DFT results

Al$_{2}$MnGe (space group Cmcm, orthorhombic) | r²SCAN | product of resistivity and electron mean free path along the least favourable axis 67.4 ×10⁻¹⁶ Ω m²
Ba2CoPdO6 (space group C2/m) | r2SCAN+U | product of resistivity and electron mean free path along the least favourable axis 570 ×10⁻¹⁶ Ω m² | current spin polarization -100 %